monoclinic Au3Nb2Ta4C3 (C2/c) by r²SCAN => plasma frequency 5.05 eV, r.m.s. Fermi speed 5.48 ×10⁵ m/s, ρλ 11.1 ×10⁻¹⁶ Ω m², ω_p,min 4.46 eV, largest principal plasma frequency 5.33 eV, product of bulk resistivity and mean free path (ρ_0λ) along the optimal axis 9.91 ×10⁻¹⁶ Ω m²
monoclinic AgH4Te (C2/m) by HSE06 => theoretical energy gap 0.80 eV
tetragonal GaLaSi (I41md) by r²SCAN => mean Bader atomic volume of lanthanum 23.0 Å^3, mean Bader atomic volume of gallium 20.8 Å^3, mean Bader atomic volume of silicon 23.5 Å^3
triclinic V3Pb2O9 (P1) by r²SCAN+U => shear modulus 33.0 GPa, Young's modulus of elasticity 84.0 GPa, Poisson's ratio (μ) 0.27, density 6.18 g/cm^3, bulk modulus of elasticity 57.5 GPa, universal anisotropy factor A_U 0.97
orthorhombic Al3CuMn2 (Cmmm) by r²SCAN => plasma frequency 2.84 eV, r.m.s. Fermi speed 3.72 ×10⁵ m/s, ρλ 23.5 ×10⁻¹⁶ Ω m², ω_p,min 2.14 eV, largest principal plasma frequency 3.65 eV, product of bulk resistivity and mean free path (ρ_0λ) along the optimal axis 14.2 ×10⁻¹⁶ Ω m²
orthorhombic ZnAu2Y (Pnma) by r²SCAN => mean Bader atomic volume of yttrium 15.4 Å^3, mean Bader atomic volume of gold 24.5 Å^3, mean Bader atomic volume of zinc 14.6 Å^3
monoclinic C6H6AgBF4N4 (Pc) by r²SCAN+rVV10 => occupation n_2p per N atom 3.4, VBM-referenced center of mass of the occupied N 2p partial DOS -6.08 eV, occupation n_1s per H atom 0.6, VBM-referenced center of mass of the occupied H 1s partial DOS -7.85 eV, occupation n_2p per F atom 5.6, VBM-referenced center of mass of the occupied F 2p partial DOS -5.23 eV
tetragonal SnTl4Te3 (I4/mcm) by r²SCAN+rVV10 => average Tl Bader charge 0.38 e, average Sn Bader charge 0.66 e, average Te Bader charge -0.73 e
monoclinic IrPa3Cs2O12 (C2/m) by r²SCAN => average Cs Bader charge 0.92 e, average Pa Bader charge 3.00 e, average Ir Bader charge 2.54 e, average O Bader charge -1.11 e
C12H10CuN6S2 (C2/c) by r²SCAN+rVV10 shifted to the HSE06 gap => refractive index extrapolated to infinite wavelength 1.96, ion-clamped dielectric constant 3.83, refractive index at 589 nm 2.08, double refraction at long wavelengths 0.406, birefringence at 589 nm 0.535, photon energy at which the direct absorption coefficient reaches 1 μm⁻¹ 2.30 eV
tetragonal OsLi6N4 (P42/nmc) by r²SCAN shifted to the HSE06 gap => real part of the refractive index at 589 nm with the electric field perpendicular to c 1.75, refractive index along the c axis at 589 nm 1.74
HfTi2Ni3PdAs4 (Pm) by HSE06 => theoretical energy gap 0.00 eV
Li2CoCr2O6 (C2/m) by r²SCAN+U => occupation n_3d per Co atom 7.2, occupied Co 3d band centre relative to E_F -2.49 eV, occupation n_3d per Cr atom 4.0, occupied Cr 3d band centre relative to E_F -2.87 eV, occupation n_2p per O atom 5.0, occupied O 2p band centre relative to E_F -3.72 eV
monoclinic Cs2H2Po (C2/c) by r²SCAN+rVV10 => occupation n_5p per Cs atom 6.0, VBM-referenced center of mass of the occupied Cs 5p partial DOS -8.71 eV, occupation n_1s per H atom 1.0, VBM-referenced center of mass of the occupied H 1s partial DOS -7.33 eV, occupation n_6p per Po atom 5.4, VBM-referenced center of mass of the occupied Po 6p partial DOS -0.28 eV
BaLaN4 (C2) by r²SCAN => worst-axis ρ_0λ 39.6 ×10⁻¹⁶ Ω m²
Y3Mg3C (Fd-3m) by r²SCAN => E_f -0.22 eV per atom
(NH4)3(HSO4)(SO4) (C2) by r²SCAN+rVV10 => hydrostatic pressure coefficient of the energy gap 194 meV/GPa, theoretical volume deformation potential of the band gap a_V -4.32 eV, theoretical dE_g^dir/d ln V -4.51 eV, bulk modulus of elasticity 22.3 GPa
tetragonal SnMgY2N (P4/mmm) by r²SCAN => occupation n_2p per N atom 4.4, occupied N 2p band centre relative to E_F -4.28 eV
Rb3ScCr2S6 (C2/m) by r²SCAN => CBM effective mass 2.40 m0
monoclinic SrBSe3 (P21/c) by r²SCAN+rVV10 => hole effective mass perpendicular to the ab plane 1.2 m0, hole effective mass along a 2.2 m0, hole effective mass along the b axis 2.3 m0
orthorhombic TaCr3Cu2S8 (Pmna) by r²SCAN => CBM effective mass 0.63 m0
rhombohedral SnLa3K3S8 (R-3m) by r²SCAN+rVV10 => m* of holes parallel to the (001) plane 1.5 m0, c-axis hole effective mass 7.3 m0
tetragonal BiSn3Au4Ba2 (P-4m2) by r²SCAN => nearest-neighbour bond length d(Au–Sn) 2.72 angstrom, nearest-neighbour bond length d(Au–Bi) 2.91 angstrom, nearest-neighbour bond length d(Ba–Au) 3.64 angstrom
tetragonal Ga3CuBa2Ge4 (P-4m2) by r²SCAN => nearest-neighbour bond length d(Ga–Ge) 2.58 angstrom, nearest-neighbour bond length d(Cu–Ge) 2.63 angstrom, nearest-neighbour bond length d(Ba–Cu) 3.40 angstrom